amorphous In-Ga-Zn oxide (In:Ga:Zn = 1:4:1), O atom (bonded to 1 In and 2 Ga; 3.82 Å from the defect) at an O vacancy holding one H (charge +1; as H on metal; the missing O was bonded to 1 In and 2 Ga; nearest metals Ga at 1.8 Å, Ga at 1.9 Å, In at 2.4 Å, Ga at 3.2 Å and Ga at 3.5 Å); HSE06 on r2SCAN geometries (remark: such values missed their lab check; a learned potential made the glass); ¹⁷O NMR quadrupolar coupling parameter C_Q 5.67 MHz
amorphous In-Ga-O with In:Ga = 1:2, O atom (bonded to 2 In and 1 Ga; 3.31 Å from the defect) at an O vacancy holding two H (charge +2; as one H on metal and a hydroxyl; the missing O was bonded to 3 Ga; nearest metals Ga at 2.0 Å, Ga at 2.1 Å, Ga at 2.3 Å, Ga at 2.8 Å and Ga at 3.1 Å); HSE06 on r2SCAN geometries (remark: such values missed their lab check; a learned potential made the glass); ¹⁷O NMR quadrupolar coupling parameter C_Q 6.85 MHz
amorphous indium gallium zinc oxide with an atomic ratio of In:Ga:Zn = 2:3:1, O atom (bonded to 2 In and 1 Ga; to 2 In and 2 Ga without the defect; 2.41 Å from the defect) at an O vacancy (charge 0; the missing O was bonded to 1 In and 2 Ga; nearest metals Ga at 1.6 Å, In at 1.7 Å, Ga at 2.2 Å, Zn at 2.9 Å and In at 3.1 Å); DFT (r2SCAN) (remark: such values missed their lab check; a learned potential made the glass; the sign means little, as η is near 1); ¹⁷O NMR quadrupolar coupling parameter C_Q -4.77 MHz; quadrupolar asymmetry parameter ηQ 0.95
amorphous In-Zn-O with In:Zn = 1:2, O atom (bonded to 1 In and 2 Zn; to 2 In and 2 Zn without the defect; 3.81 Å from the defect) at an O vacancy holding one H (charge +1; as H on metal; the missing O was bonded to 2 In and 1 Zn; nearest metals Zn at 1.8 Å, In at 2.0 Å, In at 2.3 Å, In at 3.2 Å and Zn at 3.5 Å); DFT (r2SCAN) (remark: such values missed their lab check; a learned potential made the glass); ¹⁷O NMR quadrupolar coupling parameter C_Q 3.41 MHz; quadrupolar asymmetry parameter ηQ 0.72
amorphous In-Zn-O with In:Zn = 2:1, O atom (bonded to 2 In and 2 Zn; 4.00 Å from the defect) at interstitial H (charge -1; as H on metal; nearest metals Zn at 2.0 Å, In at 2.0 Å, Zn at 2.0 Å, Zn at 2.3 Å and Zn at 3.1 Å); HSE06 on r2SCAN geometries (remark: such values missed their lab check; a learned potential made the glass; it may ionize in a larger cell; usually not the lowest form at this charge; the sign means little, as η is near 1); ¹⁷O NMR quadrupolar coupling parameter C_Q 1.99 MHz
amorphous In-Ga oxide (In:Ga = 2:1), O atom (of a hydroxyl; neighbours Ga at 1.96 Å (which has 5 O), Ga at 2.28 Å (5 O), In at 2.28 Å (6 O); H at 0.990 Å; 0.99 Å from the defect) at interstitial H (charge +1; as a hydroxyl; nearest metals Ga at 2.4 Å, In at 2.6 Å, Ga at 2.7 Å, In at 2.7 Å and Ga at 2.8 Å); HSE06 on r2SCAN geometries (remark: such values missed their lab check; a learned potential made the glass); ¹⁷O NMR quadrupolar coupling parameter C_Q -4.47 MHz; quadrupolar asymmetry parameter ηQ 0.61
amorphous Ga-Zn-O with Ga:Zn = 2:1, O atom (bonded to 1 Ga and 2 Zn; 3.18 Å from the defect) at an O vacancy holding one H (charge +1; as H on metal; the missing O was bonded to 2 Ga and 1 Zn; nearest metals Ga at 1.6 Å, Zn at 1.9 Å, Ga at 2.1 Å, Zn at 3.4 Å and Zn at 3.7 Å); DFT (r2SCAN) (remark: such values missed their lab check; a learned potential made the glass); ¹⁷O NMR quadrupolar coupling parameter C_Q 3.37 MHz; quadrupolar asymmetry parameter ηQ 0.88
amorphous Ga-Zn-O with Ga:Zn = 5:1, O atom (bonded to 3 Ga; 2.83 Å from the defect) at an O vacancy holding one H (charge -1; as H on metal; the missing O was bonded to 3 Ga; nearest metals Ga at 1.6 Å, Ga at 1.7 Å, Ga at 2.2 Å, Ga at 3.2 Å and Ga at 3.3 Å); DFT (r2SCAN) (remark: such values missed their lab check; a learned potential made the glass; metals trap two of the electrons); ¹⁷O NMR quadrupolar coupling parameter C_Q 6.12 MHz; quadrupolar asymmetry parameter ηQ 0.51